Computed values

| Compound | Space group | System | Method | Remark | Result |
|---|---|---|---|---|---|
| Ca4Nb2O9 | P2_1/c, No. 14 | N(O), 4e Wyckoff site, (x, y, z) = (0.48, 0.21, 0.22) | r2SCAN with HSE06 band edges | further charges may be stable | number of unpaired electrons in the +3 charge state 0.00; number of unpaired electrons in the +2 charge state 1; number of unpaired electrons in the +1 charge state 0.00; number of unpaired electrons in the -1 charge state 0.00 |
| tetragonal magnesium orthotitanate | - | Al(Ti) | r2SCAN with HSE06 band edges | - | number of unpaired electrons in the +1 charge state 0.00; number of unpaired electrons in the 0 charge state 1; number of unpaired electrons in the -1 charge state 0.00 |
| RbNaS | P4/nmm | interstitial H | r2SCAN+rVV10 with HSE06 band edges | - | number of unpaired electrons in the +1 charge state 0.00; number of unpaired electrons in the 0 charge state 1; number of unpaired electrons in the -1 charge state 0.00 |
| wadeite (K2ZrSi3O9) | - | V(O), 6h site at (0.48, 0.39, 0.25) | r2SCAN with HSE06 band edges | - | number of unpaired electrons in the +2 charge state 0.00; number of unpaired electrons in the 0 charge state 0.00; number of unpaired electrons in the -1 charge state 1 |
| wolframite-type MgWO4 | P2/c | Mg on W's site | r2SCAN with HSE06 band edges | - | number of unpaired electrons in the -3 charge state 1; number of unpaired electrons in the -4 charge state 0.00 |
| Ga3AlO6 | P-1, No. 2 | Ga(i) | r2SCAN with HSE06 band edges | - | number of unpaired electrons in the +3 charge state 0.00; number of unpaired electrons in the +2 charge state 1; number of unpaired electrons in the +1 charge state 0.00 |
| α-SrSiO3 | C2/c | N on O's site, site 8f at 0.11 0.31 0.75 | r2SCAN with HSE06 band edges | further charges may be stable | number of unpaired electrons in the 0 charge state 1; number of unpaired electrons in the -1 charge state 0.00 |
| Ag2InGaTe4 | I-4 | In vacancy | r2SCAN+rVV10 with HSE06 band edges | further charges may be stable | number of unpaired electrons in the 0 charge state 1; number of unpaired electrons in the -1 charge state 0.00; number of unpaired electrons in the -2 charge state 1; number of unpaired electrons in the -3 charge state 0.00 |
| MgAl2TiO6 | R3, No. 146 | Sc(Mg) | r2SCAN with HSE06 band edges | further charges may be stable | number of unpaired electrons in the +1 charge state 0.00; number of unpaired electrons in the 0 charge state 1 |
| wurtzite BeTe | P63mc | interstitial Cu | r2SCAN with HSE06 band edges | - | number of unpaired electrons in the +1 charge state 0.00; number of unpaired electrons in the 0 charge state 1; number of unpaired electrons in the -1 charge state 0.00 |
| NdBi2O4I | P4/mmm, No. 123 | Pb(Bi) | r2SCAN with HSE06 band edges | - | number of unpaired electrons in the +1 charge state 0.00; number of unpaired electrons in the 0 charge state 1; number of unpaired electrons in the -1 charge state 0.00 |
| YAl3N4 | Cm, No. 8 | Al(Y) | r2SCAN with HSE06 band edges | Its formation energy is below zero at every Fermi level, so either the crystal takes up this defect in bulk, or a competing phase that would limit it isn't listed | number of unpaired electrons in the +1 charge state 1; number of unpaired electrons in the 0 charge state 0.00 |
| MgHg2Se3 | Imm2 | N on Se's site, site 2b at 0 0.5 0.27 | r2SCAN+rVV10 with HSE06 band edges | further charges may be stable | number of unpaired electrons in the +3 charge state 0.00; number of unpaired electrons in the +2 charge state 1; number of unpaired electrons in the -1 charge state 0.00 |
| BeAs2 | C2/c, No. 15 | V(As), 4e Wyckoff site, (x, y, z) = (0, 0.07, 0.25) | r2SCAN with HSE06 band edges | further charges may be stable | number of unpaired electrons in the +1 charge state 0.00; number of unpaired electrons in the 0 charge state 1 |
| scheelite-type calcium molybdate | I4_1/a, No. 88 | C(O) | r2SCAN with HSE06 band edges | further charges may be stable | number of unpaired electrons in the +4 charge state 0.00; number of unpaired electrons in the +2 charge state 0.00; number of unpaired electrons in the +1 charge state 1; number of unpaired electrons in the 0 charge state 0.00; number of unpaired electrons in the -1 charge state 1; number of unpaired electrons in the -2 charge state 0.00 |
| orthorhombic perovskite SZO | Pnma, No. 62 | V(Zr) | r2SCAN with HSE06 band edges | - | number of unpaired electrons in the +4 charge state 2; number of unpaired electrons in the +3 charge state 1; number of unpaired electrons in the +2 charge state 0.00; number of unpaired electrons in the 0 charge state 0.00; number of unpaired electrons in the -4 charge state 0.00 |